Computed values

| formula | space group | case | functional | remark | result | experimental value |
|---|---|---|---|---|---|---|
| K2O | P42/mnm | - | DFT-PBEsol | - | formation energy from the elements -1.04 eV atom⁻¹ | K2O (cubic, Fm-3m): formation enthalpy -363 kJ/mol |
| V2H | No. 141 | - | SG4 | - | formation energy from the elements -0.19 eV atom⁻¹ | - |
| chalcopyrite CuAlSe2 | - | - | TM | - | formation energy from the elements -0.54 eV atom⁻¹ | - |
| Ti2TaNbC4 | No. 99 | - | DFT-PBEsol | - | lowest optical phonon frequency at Γ (imaginary shown as negative) 144.2 cm⁻¹; phonon-induced electrical resistivity parallel to the basal plane at 300 K 15.08 uOhm cm; ρ_c (phonon-limited, 300 K) 29.75 uOhm cm; electron-phonon mass enhancement parameter λ 0.432; conduction-electron mean free path at 300 K 7.002 nm | - |
| PbSnSeTe | No. 10 | - | PET-OMat-S (machine-learned potential) | - | average volume per atom 31.5 Å^3/atom | - |
| LiCaRuGa3 | No. 160 | -1.5% (0001) biaxial strain | DFT-HSE06 | - | theoretical VBM–CBM gap 0.00 eV | - |
| MgPd3Ni2 | No. 164 | - | DFT-r2SCAN | without LO-TO splitting | highest phonon wavenumber at q = 0 (without LO–TO splitting) 302 cm⁻¹ | - |
| Sc2GaN3 | I4/mmm | - | DFT-r2SCAN | without LO-TO splitting | highest phonon wavenumber at q = 0 (without LO–TO splitting) 674 cm⁻¹ | - |